Simulation summary

| crystal | symmetry | functional | result |
|---|---|---|---|
| BaZnIn | No. 12 | r2SCAN | elastic stiffness constant C46 7.0 GPa |
| Ba2AgAu3Bi4 | P-4m2 | r²SCAN+rVV10 | absorption cross section per unit volume of a small sphere in water from 400 to 700 nm 15 μm²/μm³; absorption cross section per unit volume of a small sphere in water from 700 to 1350 nm 6.5 μm²/μm³ |
| Fe14O15 | P-1 | r²SCAN+U | average Bader volume per Fe atom 9.0 Å³; average Bader volume per O atom 11.7 Å³ |
| Ba8SrB6N12 | No. 221 | r²SCAN shifted to the HSE06 gap | optical absorption edge at 10 μm⁻¹ (direct transitions only) 3.98 eV; α_dir(589 nm) 0.00 per μm; ideal solar cell efficiency for a 0.5 μm thick absorber with direct absorption only 0.7 % |
| CsGdSe4 | P4/nbm | r²SCAN+rVV10 | ΔEf -1.37 eV atom⁻¹ |
| C7H10Cl2F6N3O4P3 | No. 4 | r²SCAN+rVV10 | average net Bader charge per C atom 0.79 e; average net Bader charge per H atom 0.08 e; average net Bader charge per P atom 3.63 e; average net Bader charge per O atom -1.37 e; average net Bader charge per N atom -2.16 e; average net Bader charge per Cl atom -0.64 e |
| TiNb2O6 | C2 | r²SCAN+U | average net Bader charge per Ti atom 2.07 e; average net Bader charge per Nb atom 2.70 e; average net Bader charge per O atom -1.25 e |
| Cs3TlGe2O7 | No. 15 | r2SCAN | Ge–O nearest-neighbor distance 1.71 Å; Tl–O nearest-neighbor distance 2.13 Å; Cs–O nearest-neighbor distance 2.96 Å |
| AcAgHg2F8 | No. 119 | HSE06 | calculated Eg (direct) 2.53 eV; calculated Eg^SOC 2.36 eV; calculated minimum direct band gap with spin-orbit coupling 2.36 eV |
| Rb2BiNpSe4 | No. 10 | r²SCAN+rVV10 | electron density-of-states effective mass 0.59 mₑ; NC (300 K) 1.1e+19 cm^-3; spacing of the two lowest conduction bands in the spin channel of the CBM 0.11 eV; effective hole mass 16 mₑ; hole DOS effective mass 19 mₑ; effective valence band density of states (300 K) 2.1e+21 cm^-3 |
| Y3ScC2 | No. 12 | r²SCAN+rVV10 | average Bader volume per Y atom 22.8 Å³; average Bader volume per Sc atom 18.4 Å³; average Bader volume per C atom 21.1 Å³ |
| CrTi4Te8 | C2/m | r²SCAN+rVV10 | average net Bader charge per Cr atom 0.94 e; average net Bader charge per Ti atom 1.45 e; average net Bader charge per Te atom -0.84 e |
| BaAl2Si2O8 | P-3 | r2SCAN | elastic stiffness constant C15 -6.7 GPa |
| Rb2Sc2NpS6 | C2/m | r²SCAN+rVV10 shifted to the HSE06 gap | optical absorption edge at 1 μm⁻¹ (direct transitions only) 3.18 eV; calculated absorption onset energy minus bandgap 0.26 eV; optical absorption edge at 10 μm⁻¹ (direct transitions only) 3.78 eV; α_dir(589 nm) 0.00 per μm; ideal solar cell efficiency for a 0.5 μm thick absorber with direct absorption only 2.5 % |
| RbKNaBP2 | No. 12 | r²SCAN+rVV10 | absolute value of the nuclear quadrupole coupling constant of potassium 0.932 MHz; highest-frequency K NQR line 0.501 MHz; principal component of the electric field gradient at the sodium site 0.61 ×10²¹ V/m²; EFG asymmetry parameter η at the Na site 0.56; absolute value of the nuclear quadrupole coupling constant of sodium 1.53 MHz; highest-frequency Na NQR line 0.807 MHz |
| Eu2Si5N8 | No. 31 | r2SCAN | Si–N nearest-neighbor distance 1.67 Å; Eu–N nearest-neighbor distance 2.52 Å |
| La2Rh3CuAl4 | No. 115 | r2SCAN | average Bader volume per La atom 21.5 Å³; average Bader volume per Rh atom 29.6 Å³; average Bader volume per Cu atom 19.4 Å³; average Bader volume per Al atom 9.3 Å³ |
| BaZnS2 | No. 62 | r²SCAN+rVV10 | elastic stiffness constant C11 72.1 GPa; elastic stiffness constant C12 26.3 GPa; elastic stiffness constant C13 40.8 GPa; elastic stiffness constant C22 119 GPa; elastic stiffness constant C23 48.2 GPa; elastic stiffness constant C33 96.8 GPa |
| Cu2MnSbS4 | No. 121 | HSE06 | calculated VBM–CBM gap 0.00 eV |
| La3Rh7Ge2 | R-3m | r2SCAN | interband imaginary permittivity ε″ at 0.5 eV 71; interband imaginary permittivity ε″ at 0.75 eV 63; interband imaginary permittivity ε″ at 1 eV 47; interband imaginary permittivity ε″ at 1.25 eV 43; interband imaginary permittivity ε″ at 1.5 eV 37; interband imaginary permittivity ε″ at 2 eV 24 |
| Hf3AsP2 | No. 194 | r2SCAN | Hf 5d orbital occupancy per atom 3.1; As 4s orbital occupancy per atom 1.5; occupied As 4s band center relative to the Fermi level -11.94 eV; As 4p orbital occupancy per atom 3.8; occupied As 4p band center relative to the Fermi level -3.93 eV; P 3p orbital occupancy per atom 3.8 |
| C3H5N13O2 | No. 15 | r²SCAN+rVV10 | principal component of the electric field gradient at the oxygen site 26.1 ×10²¹ V/m²; EFG asymmetry parameter η at the O site 0.20; absolute value of the nuclear quadrupole coupling constant of oxygen 16.1 MHz; highest-frequency O NQR line 4.80 MHz |
| PbMg6O8 | No. 225 | r2SCAN | electron density-of-states effective mass 0.38 mₑ; NC (300 K) 5.8e+18 cm^-3; energy separation to the next conduction band 3.33 eV; effective hole mass 2.1 mₑ; hole DOS effective mass 11 mₑ; effective valence band density of states (300 K) 8.8e+20 cm^-3 |
| CaAg4P2 | Cmmm | HSE06 | calculated VBM–CBM gap 0.00 eV |
| ZrTiSbAs | P63mc | r2SCAN | interband ε2 averaged over 800–2500 nm 33 |
| Gd5O4(SeO3)2Br3 | No. 12 | r²SCAN shifted to the HSE06 gap | optical absorption edge at 1 μm⁻¹ (direct transitions only) 5.15 eV; calculated absorption onset energy minus bandgap 0.15 eV; optical absorption edge at 10 μm⁻¹ (direct transitions only) 5.35 eV; α_dir(589 nm) 0.00 per μm; ideal solar cell efficiency for a 0.5 μm thick absorber with direct absorption only 0.0 % |
| MgNbCoIr | F-43m | r2SCAN | net spin moment 0.00 Bohr magnetons per atom |
| La2OSe2 | Ibam | r2SCAN | effective mass of electrons 0.45 mₑ |
| LaNi3Ir2 | No. 65 | r2SCAN | La 5d orbital occupancy per atom 2.3; occupied La 5d band center relative to the Fermi level -3.01 eV; La 4f orbital occupancy per atom 0.2; occupied La 4f band center relative to the Fermi level -1.87 eV; Ni 3d orbital occupancy per atom 8.8; occupied Ni 3d band center relative to the Fermi level -1.87 eV |
| ScRh2PdB | No. 123 | r2SCAN | worst-axis ρ0λ 268 ×10⁻¹⁶ Ω m² |
| Pt2Te | No. 63 | r²SCAN+rVV10 | Pt 5d orbital occupancy per atom 8.9; occupied Pt 5d band center relative to the Fermi level -3.56 eV; Te 5s orbital occupancy per atom 1.8; occupied Te 5s band center relative to the Fermi level -12.29 eV; Te 5p orbital occupancy per atom 4.0; occupied Te 5p band center relative to the Fermi level -4.41 eV |
| BaInAl | No. 62 | r2SCAN | CIELAB lightness L* 81; CIELAB red-green coordinate a* 2; CIE b* -3; chroma C* 3 |